Formula  System  Theory  Remark  Energy of a hydroxyl with two nearby trapped electrons relative to the hydride in charge state -1 [eV]
interstitial H in amorphous In-Ga-Zn oxide (In:Ga:Zn = 2:1:2)  mean over sites  HSE06  a learned potential made the glass; not checked against measurements; some of its traps are shallow in r2SCAN, and may ionise in a larger cell  -0.50
amorphous gallium zinc oxide (Ga:Zn = 1:2 in atomic ratio) with interstitial hydrogen  averaged over sites  HSE06  a learned potential made the glass; not checked against measurements; some of its traps are shallow in r2SCAN, and may ionise in a larger cell  -0.10
hydrogen interstitial (H_i) in a-In-Ga-Zn-O with In:Ga:Zn = 3:1:1  averaged over sites  HISS  a learned potential made the glass; not checked against measurements; some of its traps are shallow in r2SCAN, and may ionise in a larger cell  -0.24
amorphous gallium zinc oxide (Ga:Zn = 1:5 in atomic ratio) with interstitial hydrogen  averaged over sites  r²SCAN  a learned potential made the glass; not checked against measurements; some of its traps are shallow in r2SCAN, and may ionise in a larger cell  -0.05
amorphous indium zinc oxide (In:Zn = 2:1 in atomic ratio) with interstitial hydrogen  averaged over sites  r²SCAN  a learned potential made the glass; not checked against measurements; some of its traps are shallow in r2SCAN, and may ionise in a larger cell  -0.51
low-density a-InGaZnO4 (5.24 g/cm³) with interstitial H  averaged over sites  HSE06 (relaxed in HSE06)  a learned potential made the glass; not checked against measurements; some of its traps are shallow in r2SCAN, and may ionise in a larger cell  -0.64
interstitial H in amorphous Ga-Zn oxide (Ga:Zn = 2:1)  mean over sites  HSE06  a learned potential made the glass; not checked against measurements; some of its traps are shallow in r2SCAN, and may ionise in a larger cell  -0.16
hydrogen interstitial (H_i) in a-In-Ga-Zn-O with In:Ga:Zn = 4:2:3  averaged over sites  HSE06  a learned potential made the glass; not checked against measurements; some of its traps are shallow in r2SCAN, and may ionise in a larger cell  -0.45